amorphous gallium-zinc oxide (1:2 Ga:Zn), Zn atom (neighbours O at 1.95, 1.96 and 2.05 Å; H at 1.64 Å; nearest metal Zn at 2.65 Å; 1.64 Å from the defect) at an O vacancy holding two H (charge +2; as one H on metal and a hydroxyl; the missing O was bonded to 1 Ga and 3 Zn; nearest metals Zn at 1.7 Å, Zn at 2.0 Å, Zn at 2.9 Å, Ga at 3.0 Å and Zn at 3.1 Å); LAK ΔSCF on r²SCAN geometries (remark: not checked against measurements; a learned potential made the glass; includes a lasting rearrangement of the glass; without the cell's charged background, about 0.2 eV higher per unit of positive charge); core-level Zn 2p binding-energy shift (relative to its element's mean in the defect-free film) 0.92 eV
amorphous gallium-zinc oxide (1:5 Ga:Zn), Zn atom (neighbours O at 1.94, 1.95 and 1.98 Å; H at 1.64 Å; nearest metal Zn at 2.59 Å; 1.64 Å from the defect) at interstitial H (charge -1; as H on metal; nearest metals Zn at 1.6 Å, Zn at 1.7 Å, Zn at 2.4 Å, Zn at 2.4 Å and Zn at 3.0 Å); LAK ΔSCF on r²SCAN geometries (remark: not checked against measurements; a learned potential made the glass; usually not the lowest form at this charge; without the cell's charged background, about 0.2 eV higher per unit of positive charge); core-level Zn 2p binding-energy shift (relative to its element's mean in the defect-free film) 0.10 eV
amorphous InGaZnO4 generated with a cooling rate of 3 K/ps, Zn atom (neighbours O at 1.90, 1.94, 1.98 and 2.06 Å; nearest metal Ga at 2.74 Å; 2.34 Å from the defect) at interstitial H (charge +1; as a hydroxyl; nearest metals Zn at 2.3 Å, Zn at 2.4 Å, Zn at 2.5 Å, Ga at 2.6 Å and In at 2.9 Å); LAK ΔSCF on r²SCAN geometries (remark: not checked against measurements; a learned potential made the glass; includes a lasting rearrangement of the glass; without the cell's charged background, about 0.2 eV higher per unit of positive charge); core-level Zn 2p binding-energy shift (relative to its element's mean in the defect-free film) 0.43 eV